r2SCAN meta-GGA gives an O atom (bonded to 3 In and 1 Ga; 3.06 Å from the defect) at interstitial H (charge +1; as a hydroxyl; nearest metals Zn at 2.4 Å, Zn at 2.4 Å, In at 2.7 Å, In at 2.7 Å and In at 2.7 Å) in low-density amorphous InGaZnO4 (5.24 g/cm³) (remark: such values missed their lab check; a learned potential made the glass) a ¹⁷O C_Q of -2.35 MHz and an EFG tensor asymmetry of 0.79.